With r2SCAN, we obtain for ReNiP [Pnma, orthorhombic] a magnetic moment per atom of 0.00 μB per atom. With r2SCAN, we obtain for ZrRh2Si2 [I4/mmm, tetragonal] a magnetic moment per atom of 0.00 μB per atom. With r2SCAN+U, we obtain for NiOsO3(OH) [Pc, monoclinic] a magnetic moment per atom of 0.00 μB per atom. Calculations on VSb2 [I4/mcm] with PBEsol yield a magnetic moment per atom of 0.00 μB per atom. Calculations on Be2SiO4 [I-42d, tetragonal] with PBE yield a magnetic moment per atom of 0.00 μB per atom. Calculations on DyRh3PdPb [R3m] with r2SCAN (remark: 4f moments left out) yield a magnetic moment per atom of 0.00 μB per atom. Calculations on Cs2PdHg [Fm-3m] with r2SCAN yield a magnetic moment per atom of 0.00 μB per atom. Calculations on K2Ni3As4 [Fmmm, orthorhombic] with PBE yield a magnetic moment per atom of 0.00 μB per atom. Calculations on MgBr2·9H2O [C2/c] with r2SCAN+D3 yield a magnetic moment per atom of 0.00 μB per atom. With r2SCAN, we obtain for CaAu2F8 [I4/m, tetragonal] a magnetic moment per atom of 0.00 μB per atom. Calculations on Li5Ni2H13 [Cm, monoclinic] with r2SCAN yield a magnetic moment per atom of 0.00 μB per atom. Calculations on BeAl2S4 [Fd-3m, cubic] with PBE yield a magnetic moment per atom of 0.00 μB per atom. Calculations on AgBiCr4O14 [I4, tetragonal] with r2SCAN yield a magnetic moment per atom of 0.00 μB per atom. Calculations on β-ZrNiH [Cmcm, orthorhombic] with PBE yield a magnetic moment per atom of 0.00 μB per atom. With PBE, we obtain for Hf3Co7Be2 [R-3m, rhombohedral] a magnetic moment per atom of 0.22 μB per atom. Calculations on Li3Ni4CoO8 [C2/m, monoclinic] with r2SCAN (remark: the magnetic order is undecided) yield a magnetic moment per atom of 0.12 μB per atom.